tetragonal Ru5MnSc2B2 in #127 / DFT-r2SCAN / volume: 13.0 Å³ per atom
AuS2O6F2 in P-1 / DFT-HSE06 / sizes of the largest moments within atomic spheres (Au): 0.59 μB
cubic Mg23Sc6 in #225 / DFT-r2SCAN / shear modulus: 23.3 GPa / Young's modulus: 59.3 GPa / Poisson ratio: 0.27 / density: 2.04 g/cm³ / hydrostatic bulk modulus: 43.7 GPa / universal anisotropy index: 0.95
monoclinic Zn3NiBa3 in #12 / DFT-r2SCAN / volume: 30.0 Å³ per atom
orthorhombic CuPd3Mn2 in #47 / DFT-r2SCAN / log moment slope with log volume: 0.37 / hydrostatic bulk modulus: 149 GPa
monoclinic SnIn3Sr3 in #12 / DFT-r2SCAN / electrons per atom (filled shells, Sn 5p): 3.1 / band centre from the Fermi level (filled shells, Sn 5p): -2.73 eV
tetragonal NbBiSr2O6 in #99 / DFT-r2SCAN / formation energy: -2.61 eV per atom
cubic W2VTa in #225 / DFT-r2SCAN / absorption of a small sphere in water (400 to 700 nm): 12 μm²/μm³ / absorption of a small sphere in water (700 to 1350 nm): 4.9 μm²/μm³